DFT results

According to DFT (r2SCAN), CuAu3Ga (P-1) has a distance between the nearest copper and gallium atoms of 2.58 Å, a distance between the nearest gold and gallium atoms of 2.67 Å and a distance between the nearest copper and gold atoms of 2.68 Å. At the r²SCAN+rVV10 level, C$_{20}$H$_{18}$F$_{8}$I$_{2}$N$_{4}$O$_{2}$ (P-1) shows a distance between the nearest hydrogen and nitrogen atoms of 1.02 Å, a distance between the nearest carbon and hydrogen atoms of 1.08 Å, a distance between the nearest carbon and oxygen atoms of 1.24 Å, a distance between the nearest carbon and nitrogen atoms of 1.33 Å, a distance between the nearest carbon and fluorine atoms of 1.35 Å and a NN C–C separation of 1.39 Å. At the DFT (r2SCAN) level, Ca3Ag4Sn4 (Immm) shows a distance between the nearest silver and tin atoms of 2.74 Å, a distance between the nearest calcium and tin atoms of 3.30 Å and a distance between the nearest calcium and silver atoms of 3.35 Å. At the DFT (r2SCAN) level, Sr2Cu4Al5 (Fmmm) shows a distance between the nearest copper and aluminum atoms of 2.49 Å and a distance between the nearest strontium and copper atoms of 3.16 Å. At the r²SCAN+rVV10 level, C$_{20}$H$_{36}$N$_{6}$NiS$_{2}$ (P-1) shows a distance between the nearest nitrogen and hydrogen atoms of 1.04 Å, a distance between the nearest hydrogen and carbon atoms of 1.09 Å, a distance between the nearest nitrogen and carbon atoms of 1.18 Å, a distance between the nearest carbon and sulfur atoms of 1.63 Å and a distance between the nearest nitrogen and nickel atoms of 1.90 Å. According to DFT (r2SCAN), Ag2Au6In (C2/m) has a distance between the nearest silver and gold atoms of 2.87 Å, a NN Au–Au separation of 2.87 Å and a distance between the nearest gold and indium atoms of 2.90 Å. According to DFT (r2SCAN), BiPt$_{9}$Hf$_{2}$ (P4/mmm) has a distance between the nearest hafnium and platinum atoms of 2.79 Å, a NN Pt–Pt separation of 2.80 Å and a distance between the nearest platinum and bismuth atoms of 2.86 Å. According to DFT (r2SCAN), Pd$_{5}$Mn$_{2}$As (Pbam) has a distance between the nearest palladium and arsenic atoms of 2.57 Å and a distance between the nearest manganese and palladium atoms of 2.67 Å. At the DFT (r2SCAN) level, In$_{4}$Rh$_{5}$Mn (P4/mmm) shows a distance between the nearest manganese and rhodium atoms of 2.69 Å and a distance between the nearest rhodium and indium atoms of 2.73 Å. At the r²SCAN+rVV10 level, NaCl-type holmium polonide shows a distance between the nearest holmium and polonium atoms of 3.12 Å. At the r²SCAN+rVV10 level, LaTlOSe (C2/m) shows a distance between the nearest lanthanum and oxygen atoms of 2.35 Å and a distance between the nearest thallium and selenium atoms of 3.06 Å. At the DFT (r2SCAN) level, AuPd$_{3}$Y$_{2}$Ge$_{4}$ (P-4m2) shows a distance between the nearest palladium and germanium atoms of 2.40 Å, a distance between the nearest gold and germanium atoms of 2.57 Å and a distance between the nearest yttrium and germanium atoms of 3.21 Å. At the DFT (r2SCAN) level, Sn$_{6}$Fe$_{6}$Gd (Cmcm) shows a NN Fe–Fe separation of 2.71 Å, a distance between the nearest iron and tin atoms of 2.73 Å and a distance between the nearest gadolinium and tin atoms of 3.06 Å. According to DFT (r2SCAN), ordered SrCu$_{2}$Sn$_{1.5}$Ge$_{0.5}$ (P-4m2) has a distance between the nearest copper and germanium atoms of 2.60 Å, a distance between the nearest copper and tin atoms of 2.60 Å and a distance between the nearest strontium and tin atoms of 3.41 Å. According to r²SCAN+rVV10, Ca$_{8}$As$_{5}$S (I-4) has a distance between the nearest calcium and sulfur atoms of 2.89 Å and a distance between the nearest calcium and arsenic atoms of 2.92 Å. At the DFT (r2SCAN) level, MgK$_{3}$H$_{5}$ (I4/mcm) shows a distance between the nearest magnesium and hydrogen atoms of 1.84 Å and a distance between the nearest potassium and hydrogen atoms of 2.68 Å. At the DFT (r2SCAN) level, YCaSe$_{2}$ (P4/mmm) shows a distance between the nearest calcium and selenium atoms of 2.91 Å and a distance between the nearest yttrium and selenium atoms of 2.91 Å. At the r²SCAN+rVV10 level, ordered CaSe$_{0.75}$S$_{0.25}$ (P2/c) shows a distance between the nearest calcium and sulfur atoms of 2.88 Å and a distance between the nearest calcium and selenium atoms of 2.91 Å. At the DFT (r2SCAN) level, CuRhNiZr (Pmmm) shows a distance between the nearest nickel and copper atoms of 2.66 Å and a distance between the nearest zirconium and rhodium atoms of 2.66 Å. At the DFT (r2SCAN) level, In$_{3}$IrSr (P2$_{1}$/m) shows a distance between the nearest iridium and indium atoms of 2.68 Å and a distance between the nearest strontium and iridium atoms of 3.33 Å. According to r²SCAN+rVV10, Ba2BiAs2 (Immm) has a NN As–As separation of 2.64 Å, a distance between the nearest bismuth and arsenic atoms of 3.17 Å and a distance between the nearest barium and arsenic atoms of 3.40 Å. According to r²SCAN+rVV10, VP$_{5}$O$_{15}$ (P2$_{1}$/m) has a distance between the nearest phosphorus and oxygen atoms of 1.45 Å and a distance between the nearest vanadium and oxygen atoms of 1.82 Å. According to r²SCAN+rVV10, Ca$_{4}$SbBr$_{5}$ (C2/m) has a distance between the nearest calcium and bromine atoms of 2.90 Å and a distance between the nearest calcium and antimony atoms of 3.02 Å. At the DFT (r2SCAN) level, monoclinic rhenium(IV) oxide shows a distance between the nearest rhenium and oxygen atoms of 1.98 Å.